Relaxed structures from a DFT study of C on O's site next to Ge on In's site in In2O3 (Ia-3)

They can include metastable forms and reference structures, such as a clean host or a free molecule. Learned potentials proposed many of the starting structures, and made any amorphous part.

A periodic cell (CGeIn63O95, charge +3), relaxed in HSE06:
160
Lattice="-10.1395 0 10.1395 -10.1395 0 -10.1395 0 -10.1395 -10.1395" pbc="T T T"
In -10.469 -10.136 -17.736
O -8.928 -9.024 -16.738
O -11.685 -8.937 -16.296
In -10.127 -7.598 -15.539
In -7.608 -9.818 -15.214
O -13.68 -8.997 -14.141
O -11.271 -6.605 -13.981
O -9.054 -8.563 -13.911
O -6.273 -9.053 -13.644
In -10.602 -4.862 -12.89
In -12.679 -7.744 -12.776
In -4.713 -10.132 -12.682
In -7.579 -7.71 -12.649
O -11.396 -9.075 -11.658
O -9.393 -6.142 -11.609
O -14.116 -8.593 -11.387
O -11.303 -3.522 -11.361
O -3.982 -8.553 -11.35
O -6.345 -6.672 -11.283
O -11.542 -6.282 -11.242
O -8.619 -8.867 -11.059
C -10.369 -6.718 -11.016
In -12.756 -9.884 -10.245
In -2.526 -9.793 -10.133
In -12.723 -4.602 -10.098
In -7.505 -5.409 -9.985
Ge -9.849 -8.186 -9.822
In -15.193 -7.59 -9.843
In -5.056 -7.635 -9.772
In -10.144 -2.529 -9.798
O -13.568 -6.253 -9.085
O -16.708 -8.952 -9.028
O -6.616 -8.971 -8.991
O -3.493 -6.269 -9.023
O -8.602 -3.942 -8.992
O -11.702 -1.203 -9.029
O -1.1 -8.579 -8.93
O -8.898 -6.798 -8.944
O -14.118 -3.474 -8.928
O -13.882 -8.99 -8.63
O -3.856 -9.037 -8.569
O -16.361 -6.195 -8.593
O -11.327 -3.948 -8.585
O -8.939 -1.131 -8.572
O -6.205 -6.212 -8.516
In -15.536 -10.136 -7.621
In -17.721 -7.605 -7.605
In -2.522 -7.613 -7.596
In -14.885 -5.038 -7.613
In -9.807 -5.047 -7.555
In -4.69 -5.05 -7.597
In -12.666 -2.517 -7.587
In -7.604 -2.527 -7.588
In -7.511 -7.624 -7.502
In -12.785 -7.537 -7.532
O -11.348 -6.2 -6.676
O -8.92 -9.033 -6.602
O -1.189 -6.178 -6.62
O -16.411 -3.977 -6.617
O -6.269 -3.956 -6.648
O -14.008 -1.131 -6.628
O -11.692 -8.926 -6.358
O -16.302 -8.577 -6.266
O -14.147 -6.594 -6.255
O -3.956 -6.636 -6.256
O -9.025 -3.495 -6.252
O -11.238 -1.566 -6.266
O -6.143 -8.613 -6.23
O -18.707 -6.277 -6.176
O -8.582 -6.254 -6.193
O -13.64 -3.878 -6.194
O -3.508 -3.849 -6.204
O -6.623 -1.19 -6.189
In -10.133 -7.607 -5.417
In -15.221 -2.553 -5.405
In -5.073 -2.527 -5.425
In -2.573 -5.413 -5.106
In -17.749 -4.743 -5.072
In -7.595 -4.714 -5.062
In -12.672 -0.372 -5.088
In -7.591 -9.818 -5.043
In -12.696 -5.398 -5.048
In -15.235 -7.602 -4.712
In -5.074 -7.602 -4.713
In -10.141 -2.532 -4.713
O -1.638 -3.774 -4.074
O -13.63 -8.922 -3.995
O -6.626 -6.263 -3.965
O -11.703 -3.887 -3.954
O -9.038 -8.572 -3.87
O -11.279 -6.638 -3.909
O -16.846 -6.296 -3.886
O -16.348 -3.531 -3.863
O -6.172 -3.497 -3.876
O -14.11 -1.598 -3.881
O -3.967 -1.527 -3.904
O -8.593 -1.173 -3.939
O -6.282 -9.025 -3.491
O -14.058 -6.195 -3.5
O -3.838 -6.214 -3.467
O -19.086 -3.945 -3.525
O -8.942 -3.945 -3.497
O -11.364 -1.131 -3.501
In -12.704 -2.579 -2.552
In -2.571 -2.47 -2.566
In -14.92 -0.053 -2.575
In -9.807 -10.13 -2.525
In -12.675 -7.598 -2.535
In -7.616 -7.603 -2.534
In -15.592 -5.087 -2.525
In -10.476 -5.074 -2.536
In -5.412 -5.072 -2.542
In -17.759 -2.539 -2.531
In -7.601 -2.523 -2.543
In -9.862 -0.021 -2.511
O -11.348 -9.021 -1.558
O -8.946 -6.191 -1.565
O -14.047 -3.995 -1.56
O -3.862 -3.954 -1.576
O -16.433 -1.15 -1.564
O -6.27 -1.09 -1.565
O -6.185 -6.626 -1.209
O -11.263 -3.493 -1.198
O -19.189 -1.587 -1.195
O -9.017 -1.512 -1.189
O -8.573 -8.955 -1.103
O -11.698 -6.261 -1.127
O -16.822 -3.922 -1.096
O -6.632 -3.864 -1.125
O -13.704 -1.254 -1.148
O -3.511 -1.183 -1.118
In -5.085 -2.526 -0.36
In -10.136 -7.605 -0.334
In -15.239 -2.572 -0.342
In -7.6 -5.415 -0.01
In -12.67 -4.732 -0.004
In -7.559 -0.39 0.04
In -17.744 -0.346 0.003
In -10.124 -2.544 0.326
O -8.57 -3.893 1.107
O -11.673 -1.075 1.098
O -9.001 -6.647 1.204
O -14.08 -3.492 1.184
O -16.328 -1.575 1.193
O -6.165 -1.594 1.209
O -11.328 -3.911 1.563
O -8.914 -1.173 1.572
In -9.798 -5.073 2.527
In -7.588 -2.57 2.542
In -12.672 -2.506 2.509
In -10.398 -0.033 2.53
In -5.39 -0.03 2.547
O -14.005 -1.088 3.47
O -11.25 -1.523 3.839
O -9.028 -3.513 3.874
O -6.634 -1.215 3.963
In -12.678 -0.31 5.025
In -10.119 -2.46 5.351
O -8.579 -1.196 6.197
O -11.34 -1.082 6.6

A periodic cell (CGeIn63O95, charge +3), relaxed in DD-r2SCAN (23.2% exact exchange):
160
Lattice="-10.079 0 10.079 -10.079 0 -10.079 0 -10.079 -10.079" pbc="T T T"
In -10.408 -10.074 -17.63
O -8.875 -8.972 -16.64
O -11.619 -8.881 -16.196
In -10.069 -7.552 -15.446
In -7.564 -9.757 -15.122
O -13.597 -8.938 -14.057
O -11.199 -6.564 -13.896
O -9.007 -8.509 -13.826
O -6.242 -8.996 -13.559
In -10.535 -4.836 -12.812
In -12.602 -7.691 -12.696
In -4.688 -10.068 -12.607
In -7.545 -7.658 -12.568
O -11.331 -9.019 -11.589
O -9.329 -6.104 -11.532
O -14.035 -8.54 -11.319
O -3.964 -8.499 -11.284
O -11.229 -3.499 -11.296
O -6.307 -6.63 -11.216
O -11.476 -6.239 -11.181
O -8.576 -8.806 -10.982
C -10.309 -6.678 -10.944
In -12.68 -9.824 -10.181
In -2.514 -9.733 -10.072
In -12.646 -4.58 -10.043
In -7.47 -5.376 -9.932
In -15.105 -7.544 -9.785
Ge -9.795 -8.135 -9.749
In -5.03 -7.586 -9.715
In -10.084 -2.513 -9.741
O -16.612 -8.896 -8.977
O -13.486 -6.221 -9.035
O -3.475 -6.233 -8.972
O -11.634 -1.198 -8.979
O -6.582 -8.911 -8.938
O -1.094 -8.526 -8.875
O -8.853 -6.754 -8.884
O -8.554 -3.913 -8.941
O -14.034 -3.455 -8.877
O -13.802 -8.941 -8.575
O -3.835 -8.984 -8.518
O -16.267 -6.154 -8.542
O -6.175 -6.17 -8.465
O -11.263 -3.931 -8.535
O -8.885 -1.119 -8.521
In -15.443 -10.074 -7.576
In -17.618 -7.559 -7.561
In -14.796 -5.008 -7.57
In -4.665 -5.018 -7.552
In -7.463 -7.574 -7.452
In -2.51 -7.566 -7.55
In -12.71 -7.496 -7.487
In -9.75 -5.019 -7.511
In -12.59 -2.504 -7.544
In -7.561 -2.51 -7.542
O -8.864 -8.979 -6.563
O -11.285 -6.162 -6.636
O -1.186 -6.138 -6.581
O -16.314 -3.956 -6.579
O -6.235 -3.933 -6.608
O -13.923 -1.123 -6.59
O -11.623 -8.873 -6.316
O -6.101 -8.563 -6.193
O -16.205 -8.524 -6.231
O -14.067 -6.555 -6.219
O -3.937 -6.594 -6.219
O -8.532 -6.217 -6.152
O -13.557 -3.854 -6.156
O -3.488 -3.823 -6.164
O -8.976 -3.473 -6.217
O -11.169 -1.556 -6.231
O -18.596 -6.241 -6.138
O -6.586 -1.182 -6.149
In -10.074 -7.562 -5.383
In -15.13 -2.538 -5.373
In -5.043 -2.509 -5.393
In -2.558 -5.377 -5.075
In -12.598 -0.368 -5.057
In -7.545 -9.759 -5.012
In -12.622 -5.366 -5.019
In -17.642 -4.715 -5.042
In -7.551 -4.684 -5.031
In -15.149 -7.554 -4.683
In -5.043 -7.556 -4.682
In -10.081 -2.515 -4.685
O -1.626 -3.748 -4.052
O -13.551 -8.864 -3.975
O -11.21 -6.598 -3.883
O -16.75 -6.258 -3.862
O -6.587 -6.226 -3.945
O -11.634 -3.861 -3.934
O -6.134 -3.472 -3.851
O -14.028 -1.587 -3.856
O -3.946 -1.517 -3.878
O -8.543 -1.165 -3.916
O -8.987 -8.52 -3.845
O -16.246 -3.508 -3.839
O -6.246 -8.972 -3.467
O -13.973 -6.153 -3.479
O -18.967 -3.925 -3.502
O -8.887 -3.921 -3.475
O -11.299 -1.12 -3.478
O -3.811 -6.171 -3.445
In -2.554 -2.453 -2.55
In -14.83 -0.05 -2.558
In -9.749 -10.068 -2.508
In -12.601 -7.551 -2.519
In -7.571 -7.555 -2.519
In -15.5 -5.056 -2.508
In -10.414 -5.042 -2.521
In -5.379 -5.038 -2.528
In -12.629 -2.563 -2.537
In -17.651 -2.522 -2.517
In -7.557 -2.505 -2.526
In -9.804 -0.017 -2.494
O -8.891 -6.148 -1.557
O -3.835 -3.931 -1.57
O -16.335 -1.138 -1.554
O -6.236 -1.077 -1.556
O -11.284 -8.969 -1.549
O -13.963 -3.973 -1.549
O -6.145 -6.584 -1.205
O -11.193 -3.469 -1.193
O -19.076 -1.576 -1.191
O -8.966 -1.5 -1.181
O -8.523 -8.896 -1.093
O -11.63 -6.224 -1.117
O -16.725 -3.895 -1.088
O -6.592 -3.836 -1.115
O -13.621 -1.248 -1.138
O -3.491 -1.176 -1.109
In -5.053 -2.508 -0.357
In -10.078 -7.558 -0.332
In -15.15 -2.555 -0.339
In -7.555 -5.38 -0.011
In -12.594 -4.702 -0.003
In -7.515 -0.384 0.04
In -17.639 -0.341 0.003
In -10.064 -2.527 0.325
O -8.519 -3.866 1.098
O -11.603 -1.072 1.091
O -8.952 -6.606 1.198
O -14 -3.469 1.18
O -16.229 -1.565 1.189
O -6.125 -1.583 1.203
O -11.263 -3.89 1.554
O -8.858 -1.161 1.564
In -9.742 -5.042 2.512
In -7.542 -2.555 2.526
In -12.597 -2.49 2.495
In -10.335 -0.034 2.518
In -5.358 -0.029 2.532
O -13.92 -1.078 3.45
O -8.977 -3.492 3.849
O -11.182 -1.516 3.816
O -6.596 -1.21 3.942
In -12.603 -0.307 4.996
In -10.059 -2.446 5.32
O -8.527 -1.19 6.157
O -11.274 -1.071 6.561
